Compound  Space group  Method  Result
BaTiN₂  P4/nmm  GAM  elastic Debye temperature 385.0 K
AgHS  Aem2  HSE06+D3  computed band gap 3.01 eV